r²SCAN + defect scattering theory gives interstitial O in WSi2 (space group I4/mmm) (remark: not checked against measurements; only the initial slope, as a whole at.% may add far less) a Tr(Δρ_0)/(3c) (c → 0) of 35.9 μΩ cm per at.%, a dilute-limit defect resistivity per at.% for current along a of 25.0 μΩ cm per at.% and a dilute-limit defect resistivity per at.% for current along c of 57.6 μΩ cm per at.%.
HISS predicts that a cobalt dopant on a hafnium site (Co(Hf)) in baddeleyite-type HfO₂ (total magnetization (μB): 5 for q = 0, 4 for q = -1) (remark: the same atoms are lower as another defect; this method missed its lab check) has an ε(0/1−) − E_v of 1.39 eV and an E_c − ε(0/1−) of 5.18 eV.
r²SCAN+rVV10 predicts that the reaction HfBr3* + F* → Hf vacancy + HfFBr3(g) at a top Hf atom (originally bonded to already come out onto the surface, 6.3 Å from its site, and has 6 F) on fluorinated m-HfO₂(1̄11), F areal density 18.3 × 10¹⁴ cm⁻² (reconstructed surface, 1.31 nm² cell) (remark: not checked against measurements; the surface has many rebuilt forms, and lower ones may exist; the surface is metastable, as it has a lower form) has an etch product desorption energy of 2.86 eV.
optB88-vdW//rev-vdW-DF2 predicts that loss of one Br atom from adsorbed SiBrI to the surface, forming SiI* and Br*, on Si-terminated TiSi₂ (C54) (111) (remark: not checked against measurements) has a reaction energy for separately adsorbed reactants and products of 0.07 eV.
DFT-r2SCAN gives the bcc Mo(001) / Ru-terminated CsCl-type RuAl(001) junction (listed bottom to top, strain ≤ 2.8%, close-packed rows parallel) (remark: an idealized interface) an interface interlayer spacing, Mo below, RuAl above of 1.48 angstrom, a closest Mo–Al contact across the lower Mo/upper RuAl interface of 3.10 angstrom and a closest Mo–Ru contact across the lower Mo/upper RuAl interface of 2.63 angstrom.
a collision-limit estimate on r²SCAN-D4//PBE0-D3(BJ) gives the gas-phase reaction BH2(SiMe3) → BH2 + SiMe3 (remark: not checked against measurements) a log10 of an upper bound on the high-pressure rate constant in s⁻¹ at 200 °C of -19.4, a log10 of an upper bound on the high-pressure rate constant in s⁻¹ at 300 °C of -12.9 and a log10 of an upper bound on the high-pressure rate constant in s⁻¹ at 400 °C of -8.4.
rev-vdW-DF2 on r²SCAN+rVV10 geometries gives isolated Sn atom on substrate-free 1H-MoTe₂ single layer with a through-thickness Te divacancy, one Te atom missing from each face at the same lateral site (remark: the same calculation in r2SCAN+rVV10 missed its lab check) an E_ads at the most favorable site, referenced to the isolated atom, positive for binding of 3.05 eV, a relative energy of the permeation transition state (reference: isolated atom) of -2.43 eV, an energy change from an adatom on the pristine sheet to the most stable site of -1.87 eV and an energy change from an adatom on the pristine sheet to the transition state for crossing the sheet of -1.25 eV.
transition-state theory on rev-vdW-DF2//r²SCAN+rVV10 gives the reaction Si-H* + MoCl5 → Si-Cl* + MoHCl4 at a full inhibitor layer of butylphosphonic acid (bound by BuPO3H2 + H* → PC4H10O3* + H2; 5.1 per nm²) on H-capped silicon (100)-(2×1) surface, one H on each atom of the dimers (surface cell area 1.18 nm², p = 10 Pa) (remark: not checked against measurements; a surface atom is drawn up, over an unknown barrier; from a constrained structure, not a true saddle; other bonds change too; with estimated vibrations) a log k (base 10, k in s⁻¹) for the surface reaction from the adsorbed state at 400 °C of -9.5.
ωB97M-V//ωB97X-D3(BJ) predicts that the gas-phase dissociation TaCl(NMe2)⁻ → TaCl + NMe2⁻ (remark: not checked against measurements; a ground state's spin is unsure) has a fragmentation energy at 0 K of 4.42 eV.
PBEsol on r²SCAN geometries predicts that Al on Ti's site in TiN (space group Fm-3m) (rich limits set by the pure elements or spontaneous vacancies, ignoring other compounds) (remark: not checked against measurements) has an E_sol(Al), Ti-rich, μ_Al = E_bulk(Al) of 0.65 eV and an E_sol(Al), N-rich, μ_Al = E_bulk(Al) of -1.89 eV.
transition-state theory on r²SCAN+rVV10 gives the reaction Mo(CO)6 → Mo(CO)5* + CO* at a full inhibitor layer of 1,3-dimethylimidazol-2-ylidene (bound by IMe → C5H7N2* + ½ H2; 3.4 per nm²) on clean W(110) (surface cell area 1.48 nm², p = 10 Pa) (remark: not checked against measurements; from a constrained structure, not a true saddle; other bonds change too; the top may be a constrained point on the way into the layer; with estimated vibrations) an Arrhenius E_a of the reaction from the adsorbed state at 250 °C of 0.15 eV, a log10 of the forward prefactor in s⁻¹ at 250 °C, with the adsorbed state as the initial state of 12.1, a log k (base 10, k in s⁻¹) for the surface reaction from the adsorbed state at 250 °C of 10.6, a base-10 logarithm of the reverse rate coefficient in s⁻¹ at 250 °C of -10.9 and a log10 of the reaction probability at 250 °C of -1.7.
HSE06 on r²SCAN+rVV10 geometries gives h-BN-like GaN with 18.8% Hf and 6.25% compensating vacancies on the cation sublattice, constrained to be planar (fully relaxed, single Ga₃₆Hf₉N₄₈ SQS) (remark: not checked against measurements) an energy relative to the wurtzite phase of 234.6 meV per formula unit.
r²SCAN ΔSCF gives an In atom (neighbours O at 2.09, 2.17, 2.17, 2.23 and 2.53 Å; H at 1.86 Å; nearest metal Zn at 3.01 Å; 1.86 Å from the defect) at an O vacancy holding one H (charge +1; as H on metal; the missing O was bonded to 2 In and 1 Zn; nearest metals In at 2.1 Å, In at 2.1 Å, Zn at 2.3 Å, Ga at 2.9 Å and Zn at 3.1 Å) in glassy InGaZnO₄ (remark: not checked against measurements; a learned potential made the glass; the structure isn't a minimum in HSE06; without the cell's charged background, about 0.2 eV higher per unit of positive charge) an In 3d core-level binding energy shift relative to the In average in the defect-free film of 0.23 eV.
r²SCAN with semicore states predicts that an O atom (bonded to 1 In, 1 Ga and 2 Zn at 1.83 to 2.24 Å) in a-In–Ga–Zn–O with cation ratio In:Ga:Zn = 5:1:6 (melt-quench model no. 1, without defects) (remark: such values missed their lab check; a learned potential made the glass) has an oxygen-17 quadrupolar coupling C_Q of -2.04 MHz.
rev-vdW-DF2 gives gaseous VF5 (from the crystal with space group Pnma, 8 formula units per primitive cell) a permanent electric dipole moment (μ) of 0.00 D.
HSE06 on r²SCAN+rVV10 geometries gives perovskite (SrTiO₃)_8 containing 2 substitutional Zr at Ti positions (one quasi-random cell, stress-free, space group Cc) (remark: not checked against measurements) a theoretical band gap of 3.8 eV.
RPBE + transition-state theory with r²SCAN vibrations gives the Cu vacancy on Al/Cu-terminated D513 Cu2Al3(10-10) (ideal cut, lowest-energy termination) (remark: the same calculation in r2SCAN missed its lab check on pure metals' adatoms; its lowest form is Cu vacancy plus Al on Cu's site plus Cu on Al's site; this ideal face wouldn't be stable in equilibrium) a decimal logarithm of the defect diffusivity in cm²/s for surface migration along [010] at 300 °C of -12.5.
RPBE predicts that Cu at the Σ11 (113)[11̄0] symmetric tilt grain boundary in fcc Ir (1.17 solute atoms/nm²) (remark: the same calculation in r2SCAN missed its lab check) has an impurity segregation energy at its preferred segregation site, relative to its preferred site in bulk iridium (negative if bound) of -0.21 eV.
r²SCAN+rVV10 predicts that the reaction O-H* + hexyne → O-(hexyne·H)* (hexyne = 3-hexyne) on methylated a-SiO₂ (SiOCH model) with 2.8 Si-CH₃ and 1.4 OH per nm² (simulation cell cross-section 1.45 nm²) (remark: this method missed its lab check on barriers; one patch of a glass that a learned potential made; the slab may have a lower form) has a transition-state energy relative to the adsorbed state of 2.01 eV and a transition-state energy referenced to the reactants at infinite separation of 1.25 eV.
r²SCAN+rVV10 predicts that a tetragonal PbTiO₃(001) thin film (space group P4mm) with palladium (001) top and bottom electrodes shorted together (17 cation planes thick, ending in TiO2, fcc Pd strained to fit the film, abrupt single-domain model, at the interface that the polarization points toward) (remark: not checked against measurements) has an interface distance d from the film's terminal cations to the electrode's first atomic layer of 2.00 angstrom, an electrode rumpling (first atomic layer) of 0.00 angstrom, a Bader charge per unit area of the electrode half nearer the interface of -1.17 e/nm², an average net Bader charge of the outermost O in the film of -1.20 e and a maximum protrusion of film oxygen beyond the film's outermost cations of -0.29 angstrom.
RPBE on rescaled r²SCAN geometries predicts that a self-supporting film (orientation (111), thickness 3 nm) of Mo (space group Im3̄m) ([12̄1] transport, 33 ML slab, 300 K) (remark: not checked against measurements) has a ballistic conductance per unit width at E − E_F = -0.2 eV of 21.4 G₀/nm, a ballistic conductance per unit width at E − E_F = -0.1 eV of 19.7 G₀/nm, a ballistic conductance per unit width at E − E_F = +0.1 eV of 18.9 G₀/nm and a ballistic conductance per unit width at E − E_F = +0.2 eV of 21.4 G₀/nm.
ωB97M-V/SMD//B3LYP-D4 gives Ge-Ge bond cleavage in Ge(GeH₃)(OH)₂-GeH₃ (a cluster model of germanium) by HF₂⁻ in aqueous solution (extra explicit waters: 3, etchant: 1 M, mechanism: associative) (remark: this method missed its lab check) a Gibbs energy change ΔG for forming the prereaction complex from the separated reactants at 25 °C of 17.9 kJ mol⁻¹, a first transition-state free energy referenced to the reactants at infinite separation (germanium–fluorine bond formation, 25 °C) of 52.0 kJ mol⁻¹, a ΔG(INT) vs. separated reactants (adduct, 25 °C) of 41.9 kJ mol⁻¹, a G(TS2) − G(separated reactants) for Ge–Ge cleavage with H transfer at 25 °C of 130.8 kJ mol⁻¹ and a Gibbs free energy of the product complex relative to the separated reactants at 25 °C of -6.4 kJ mol⁻¹.
r²SCAN+rVV10 on r²SCAN geometries predicts that interstitial Na in amorphous SiOCN containing 11% H (net charge +1, mean of the cells) (remark: not checked against measurements; the glass is a bond-switching model) has an activation barrier for moving 10 Å from the ground-state site of 0.89 eV.
transition-state theory on HSE06-D3(BJ)//r²SCAN+rVV10 gives the reaction SiHCl3(g) → SiHCl2* + Cl* (dissociative adsorption) at the two atoms of one dimer (bare Si and bare Si) on strained Si₀.₇₅Ge₀.₂₅(001)-(2×1):H, lattice-matched in plane to Si (−1.0%), with the reaction site excluded from the H coverage (periodic surface cell, 2.36 nm²) (remark: r2SCAN+rVV10 missed its lab check on barriers; one random arrangement of the alloy) a log10 of the number of barrier crossings per second per free site from the gas at 1 Torr, 400 °C of 3.1, a log10 of the number of barrier crossings per second per free site from the gas at 1 Torr, 600 °C of 2.8, a log10 of the number of barrier crossings per second per free site from the gas at 1 Torr, 800 °C of 2.6, a log10 of the number of barrier crossings per second per free site from the gas at 1 Torr, 1000 °C of 2.4, a common logarithm of the rate constant in s⁻¹ for the adsorbed reactant to cross the barrier at 400 °C of 10.7 and a common logarithm of the rate constant in s⁻¹ for the adsorbed reactant to cross the barrier at 600 °C of 10.9.
rev-vdW-DF2 predicts that BBB* -> B2* + B* on IrSi(011) with Si termination, in the b < a < c setting (remark: this method missed its lab check; the saddle has no imaginary mode on a rigid slab) has an activation energy from the adsorbed reactant of 0.68 eV.
a collision-limit estimate on ωB97M-V//PBE0-D3(BJ) gives the gas-phase reaction InMeCl2 → InMeCl + Cl (remark: not checked against measurements) a log10 of an upper bound on the high-pressure rate constant in s⁻¹ at 200 °C of -25.6, a log10 of an upper bound on the high-pressure rate constant in s⁻¹ at 300 °C of -18.1 and a log10 of an upper bound on the high-pressure rate constant in s⁻¹ at 400 °C of -12.8.
HSE06 (partly with r²SCAN force constants) + T-matrix and Boltzmann transport predicts that Ni on Zn's site in wurtzite ZnO (space group P63mc) (charge +1, 3 unpaired electrons, no free-carrier scattering, 1e20 defects/cm³, 300 K, relaxation-time approximation) (remark: the same calculation in r2SCAN missed its lab check on dopants that give free carriers; the defect's scattering is probably a little low; leaves out scattering by the defect's spin or reorientation) has an upper cutoff frequency for 50% of the cumulative phonon thermal conductivity of 2.0 THz and a phonon mean free path Λ corresponding to a normalized cumulative thermal conductivity of 50% of 180 nm.
DFT-r2SCAN predicts that a boron dopant on a gallium site adjacent to a gallium-site vacancy (B(Ga)–V(Ga)) in wurtzite GaN (space group P6₃mc) (charge -3, C1 symmetry, atom: the defect's B, with 4 N as neighbours) (remark: the defect has a further local mode, which wasn't calculated; further local modes may be missing) has an on-site force constant along the stiffest axis (all other atoms fixed) of 23.9 eV/Å², a second-largest eigenvalue of the single-atom Hessian (all other atoms frozen) of 13.2 eV/Å² and a lowest eigenvalue of the single-atom Hessian (all other atoms frozen) of 11.4 eV/Å².
PBE0-D3(BJ)//ωB97X-D3(BJ) predicts that the gas-phase dissociation CoCl2(NCMe) → CoCl(NCMe) + Cl (NCMe: acetonitrile) (remark: not checked against measurements) has a bond strength (BDE, 0 K) of 3.53 eV.
HSE06 + transition-state theory with a kT/h prefactor predicts that O-vacancy defect near the interface between Si₄O₅N₂ and Si(001) (4.7 Å into the amorphous Si4O5N2 from interface 1, total charge +1, reaction: among the atoms of Si-H-Si, a step that breaks Si-H and forms N-H) (remark: one path at one site in one model; a more direct path may be much lower; not checked against measurements) has a log10 of the forward rate constant (s⁻¹) from the ZPE-corrected barrier at 125 °C of -24.0 and a log10 of the forward rate constant (s⁻¹) from the ZPE-corrected barrier at 400 °C of -8.7.
DFT-r2SCAN predicts that a silicon antisite on the nitrogen site (Si(N)) in β-Si₃N₄ (3-coordinate N site, mean N–Si bond length 1.73 Å, spin-only moments 1 μB (charge +2) and 0 μB (charge +1)) (remark: one charge would lose its carrier to a band) has a mass-weighted displacement ΔQ between charge states +2 and +1 of 1.06 amu^½ Å and a ΔR_max between charge states +2 and +1 of 0.09 angstrom.
r²SCAN with a full core hole predicts that an O atom (neighbours In at 2.18 Å (which has 5 O), In at 2.26 Å (6 O), In at 2.27 Å (5 O), In at 2.31 Å (6 O)) in a-In-Ga-O (cation ratio In:Ga = 3:1) (sample 2, generated by quenching, no defect introduced, smeared by 1 eV, energy axis anchored to the peak position measured for ZnO) (remark: not checked against measurements; a learned potential made the glass) has an O K-edge absorption cross section at the 1st of 4 peaks of 1.02 Mb, an O K-edge XANES peak height (absolute cross section, 2nd of 4 peaks) of 0.93 Mb, an O K-edge NEXAFS cross section at the 3rd of 4 maxima of 0.37 Mb and a σ_peak (O K-edge, peak 4 of 4) of 0.39 Mb.